{"formula": "rutile VO2", "sg": "P42/mnm", "case": "+0.75% uniaxial strain along [110]", "xc": "PBEsol", "mean density of states in a window of roughly ±0.2 eV centred on EF [states/eV per atom]": 0.510, "spin polarisation in the vicinity of the Fermi level [%]": 81.13, "largest local magnetic moment (spin contribution) [μB]": 0.803, "ΔE vs. the undeformed cell [meV per atom]": 0.766, "σ (uniaxial, tension positive) [GPa]": 3.446}
{"formula": "C15 NbCo2", "case": "under uniaxial strain of -2.4% in the [111] direction", "xc": "r2SCAN-L", "mean density of states in a window of roughly ±0.2 eV centred on EF [states/eV per atom]": 1.573, "ΔE vs. the undeformed cell [meV per atom]": 8.779, "σ (uniaxial, tension positive) [GPa]": -8.900}
{"formula": "Ge2S2SeTe", "sg": "Pm", "case": "under biaxial strain of +1.5% in the (100) plane", "xc": "HSE06+D3(BJ)", "mean density of states in a window of roughly ±0.2 eV centred on EF [states/eV per atom]": 0.200}
{"formula": "AuSbO2", "sg": "R-3m", "case": "fixed InSbO2 cell", "xc": "PBEsol", "mean density of states in a window of roughly ±0.2 eV centred on EF [states/eV per atom]": 1.020, "average Fermi velocity [10⁵ m/s]": 3.116}